DFT results

Au2BaF8 (I422, No. 97) by DFT (r2SCAN) => electron mass (in the ab plane) 9.3 m_e, electron mass (along c) 3.4 m_e
Ni(IO3)2 (P21) by DFT (r2SCAN) => electron mass (at 2° from a) 4.3 m_e, electron mass (along b) 8.6 m_e, electron mass (at 2° from the normal to the ab plane) 34 m_e
Ag5MgSbO6 (P-31c) by DFT (r2SCAN) => electron mass (in the ab plane) 0.44 m_e, electron mass (along c) 0.29 m_e
Cs4AuBrF2 (I4/mmm) by r2SCAN+rVV10 => electron mass (in the ab plane) 0.74 m_e, electron mass (along c) 0.57 m_e
In2MnCaCl6 (R-3, No. 148) by r2SCAN+U+rVV10 => electron mass (in the ab plane) 1.0 m_e, electron mass (along c) 0.47 m_e
CrGaAg2F8 (Cmmm, No. 65) by r2SCAN+U => electron mass (along a) 0.54 m_e, electron mass (along c) 0.64 m_e, electron mass (along b) 0.67 m_e
ReHgO4 (P21/c, No. 14) by r2SCAN+rVV10 => electron mass (along b) 1.5 m_e, electron mass (at 2° from a) 2.3 m_e
C9H6FeO8 (P-1, No. 2) by r2SCAN+rVV10 => electron mass (at 16° from [011]) 27 m_e, electron mass (at 16° from [1−10]) 50 m_e
RhAsS (Pmn21, No. 31) by DFT (r2SCAN) => electron mass (along c) 0.39 m_e, electron mass (along b) 0.47 m_e, electron mass (along a) 0.57 m_e
PtBaP2O7 (Pnma, No. 62) by DFT (r2SCAN) => electron mass (along b) 3.2 m_e, electron mass (along c) 11 m_e, electron mass (along a) 26 m_e
C6H16N2O6 (P21, No. 4) by r2SCAN+rVV10 => electron mass (along [10−1]) 4.7 m_e, electron mass (at 12° from [101]) 20 m_e
Nb2LaNaO7 (I-4m2, No. 119) by DFT (r2SCAN) => electron mass (in the ab plane) 0.38 m_e
CuAuS (Cmcm) by DFT (r2SCAN) => electron mass (along b) 0.26 m_e, electron mass (along c) 0.28 m_e, electron mass (along a) 0.42 m_e
GaKGeO4 (P31c, No. 159) by DFT (r2SCAN) => electron mass (in the ab plane) 0.41 m_e, electron mass (along c) 0.45 m_e
TaCoSr3O7 (Aea2, No. 41) by r2SCAN+U => electron mass (along a) 0.38 m_e, electron mass (along b) 0.39 m_e
Na5CrBr8 (Cmmm) by r2SCAN+U+rVV10 => electron mass (along a) 6.5 m_e, electron mass (along b) 13 m_e, electron mass (along c) 15 m_e
Tm2DyRb3O6 (C2/m, No. 12) by DFT (r2SCAN) => electron mass (along a) 0.54 m_e, electron mass (along b) 0.54 m_e, electron mass (normal to the ab plane) 0.65 m_e
VGaO3 (Pnma, No. 62) by r2SCAN+U => electron mass (along b) 1.4 m_e, electron mass (along c) 1.6 m_e, electron mass (along a) 7.4 m_e
TmSm2Na3Se6 (C2/m, No. 12) by r2SCAN+rVV10 => electron mass (along a) 0.44 m_e, electron mass (along b) 0.45 m_e, electron mass (normal to the ab plane) 0.65 m_e
CrInSe3 (P21/m, No. 11) by r2SCAN+rVV10 => electron mass (along [101]) 0.50 m_e, electron mass (along b) 0.53 m_e, electron mass (at 19° from [10−1]) 5.4 m_e
Hg2CuAgF8 (P-1, No. 2) by DFT (r2SCAN) => electron mass (at 4° from c) 1.7 m_e, electron mass (at 17° from [1−10]) 3.6 m_e, electron mass (at 5° from [110]) 10 m_e
CsC6HO4Cl2·2H2O (P21/c, No. 14) by r2SCAN+rVV10 => electron mass (along b) 1.2 m_e
Ag3K4O6 (C2/m, No. 12) by DFT (r2SCAN) => electron mass (along b) 4.8 m_e, electron mass (along c) 9.6 m_e
ErCeSe3 (Cmcm, No. 63) by r2SCAN+rVV10 => electron mass (along a) 0.35 m_e, electron mass (along b) 0.82 m_e, electron mass (along c) 0.83 m_e
BiIr2Zr2Sb (Pm, No. 6) by DFT (r2SCAN) => electron mass (along b) 0.23 m_e, electron mass (at 12° from c) 0.24 m_e, electron mass (at 12° from the normal to the bc plane) 0.27 m_e
MoTaTiO6 (P-31c, No. 163) by r2SCAN+U => electron mass (in the ab plane) 1.7 m_e, electron mass (along c) 2.1 m_e
CoCe2RaS5 (I4/mcm, No. 140) by DFT (r2SCAN) => electron mass (in the ab plane) 4.2 m_e, electron mass (along c) 2.4 m_e
MgRb3Cs3F8 (R-3m, No. 166) by DFT (r2SCAN) => electron mass (in the ab plane) 0.63 m_e, electron mass (along c) 0.80 m_e
CrLiCsO4 (P21/c, No. 14) by DFT (r2SCAN) => electron mass (at 16° from [10−1]) 10 m_e, electron mass (along b) 16 m_e, electron mass (at 25° from the normal to the ab plane) 30 m_e
TaBaO2N (P4/mmm, No. 123) by DFT (r2SCAN) => electron mass (in the ab plane) 0.31 m_e, electron mass (along c) 4.5 m_e
C10H10V (P21/c, No. 14) by r2SCAN+rVV10 => electron mass (along b) 3.0 m_e, electron mass (at 20° from the normal to the bc plane) 4.6 m_e, electron mass (at 20° from c) 28 m_e
MnNa2S3 (C2/m, No. 12) by DFT (r2SCAN) => electron mass (at 2° from [101]) 1.7 m_e, electron mass (along b) 2.6 m_e, electron mass (at 2° from [10−1]) 6.3 m_e